At the detailed balance with unit sticking on optB88-vdW//rev-vdW-DF2 level, CH3CHCH2 on the (10-15) surface of ruthenium (remark: the same calculation in rev-vdW-DF2 missed its lab check on binding energies) shows a log10 of the desorption rate constant in s⁻¹ at 200 °C of -1.5, a log10 of the desorption rate constant in s⁻¹ at 300 °C of 1.7 and a log10 of the desorption rate constant in s⁻¹ at 400 °C of 3.9.
At the detailed balance with unit sticking on rev-vdW-DF2 level, adsorbed HCl on silicon-terminated MoSi2(10-11) (hexagonal polymorph) (remark: this method missed its lab check on binding energies; some starts fell apart, so it may be short-lived) shows a log10 of the desorption rate constant in s⁻¹ at 200 °C of 11.6, a log10 of the desorption rate constant in s⁻¹ at 300 °C of 11.9 and a log10 of the desorption rate constant in s⁻¹ at 400 °C of 12.1.
According to detailed balance with unit sticking on rev-vdW-DF2, adsorbed acacH on Mo(321) (Hacac: acetylacetone (enol)) (remark: this method missed its lab check on binding energies) has a log10 of the desorption rate constant in s⁻¹ at 200 °C of -11.5, a log10 of the desorption rate constant in s⁻¹ at 300 °C of -6.3 and a log10 of the desorption rate constant in s⁻¹ at 400 °C of -2.6.